Simulation summary

Pd2Al3 [P-3m1], 0.2 at.% excess Pd | PBEsol + dilute-defect thermodynamics (remark: the same calculation in r2SCAN missed its lab check on diffusion in compounds; a lower path may exist) | apparent activation energy for diffusion parallel to c by the Pd vacancy mechanism at 300 °C, formation and migration energies combined 3.82 eV | Q_eff ∥ c (300 °C, Al antisite-vacancy pair, formation + migration) 5.12 eV | Q_eff ∥ c (300 °C, Pd antisite-vacancy pair, formation + migration) 4.28 eV | effective activation energy for divacancy-mediated diffusion along the c axis at 300 °C (formation + migration) 4.34 eV | effective activation energy of Pd interstitial diffusion along the c axis at 300 °C (formation + migration) 4.69 eV
hydroxylated α-Al2O3(0001), with 15.3 bridging OH per nm², Cl atom (bonded to Ta; accepting 2 H bonds from O; one of 5 alike) of intact adsorbed TaCl5, coverage 0.73 per nm² | PBEsol ΔSCF on r2SCAN+rVV10 geometries (remark: not checked against measurements; a bond of the surface opens) | ΔBE(Cl 2p3/2) vs. Cl bonded to Ta at 2.32 Å in TaCl5(g) -2.31 eV
amorphous Si3N4 with surface densities of 4.3 NH2 and 4.3 NH per nm², reaction N-H* + Ti(NMe2)4 → N-Ti(NMe2)3* + HNMe2 (Ti(NMe2)4 = tetrakis(dimethylamido)titanium) at a full inhibitor layer of acetylacetone (enol) (bound by Hacac + NH2* → C5H7O2* + NH3; 3.4 per nm²), 1.16 nm² surface unit cell, gas-phase pressure of 10 Pa | transition-state theory on ωB97M-V//r2SCAN+rVV10 (remark: not checked against measurements; from a constrained structure, not a true saddle; its edge-sharing tetrahedra may be unusually reactive; one patch of a glass that a learned potential made; the final products' energy is unknown; the slab has a lower form; with estimated vibrations) | lg(r_net / s⁻¹) per site, competing pathways excluded, T = 150 °C -78.8 | lg(r_net / s⁻¹) per site, competing pathways excluded, T = 250 °C -64.5 | lg(r_net / s⁻¹) per site, competing pathways excluded, T = 350 °C -54.8
Rh(111) with Co in a quarter of its top layer | r2SCAN+rVV10 (remark: the added element's arrangement is assumed) | workfunction 5.1 eV